Simulation summary

HfRuNiSi2 (I-4m2) by PBEsol => ΔE_f -0.77 eV/atom
IrSrBN (#129) by optB88-vdW (remark: doubtful: it includes the strain energy of another functional's geometry) => ΔE_f -1.06 eV/atom
Sc4Sb4Se3S (I4mm) by HSE06 (remark: doubtful: it includes the strain energy of another functional's geometry) => ΔE_f -1.20 eV/atom
LaCe3Pt16In4 intermetallic (#215) by MACE-MPA-0 (machine-learned potential) => ΔE_f -0.83 eV/atom
Ni6Au2Sn7Pb5 (Pm) by PET-OMat-S (machine-learned potential) => ΔE_f -0.08 eV/atom
Ca3LaGe2 (Pmc21) by PET-MAD-S 1.6 (machine-learned potential) => ΔE_f -0.73 eV/atom
Ru2BiO6 (ruthenium bismuth oxide) (#162) by PBEsol => ΔE_f -1.07 eV/atom
YCuSe2 (yttrium copper selenide) (#10) by LDA (remark: doubtful: it includes the strain energy of another functional's geometry) => ΔE_f -1.24 eV/atom
ZnCu2SiTe4 (#1) by PET-OMAD-S (machine-learned potential) => ΔE_f -0.12 eV/atom
ScGeBiTe4 (#160), atomically thin sheet, 1-layer-thick film by LDA => ΔE_f -0.47 eV/atom
Na5RuO4 (sodium ruthenium oxide) (#12) by SevenNet-0 (machine-learned potential) => ΔE_f -1.20 eV/atom
strontium orthostannate (#138) by HSE06 => ΔE_f -2.44 eV/atom
ScBiO4 (P2/c) by r2SCAN-L (remark: doubtful: it includes the strain energy of another functional's geometry) => ΔE_f -2.11 eV/atom
RbLiCdS2 (rubidium lithium cadmium sulfide) (#12) by r2SCAN => ΔE_f -1.24 eV/atom
ordered Zr0.5Ti0.5As (#186) by PET-MAD-S 1.6 (machine-learned potential) => ΔE_f -1.20 eV/atom
Au7In2Ga2 intermetallic (#12) by LDA (remark: doubtful: it includes the strain energy of another functional's geometry) => ΔE_f -0.17 eV/atom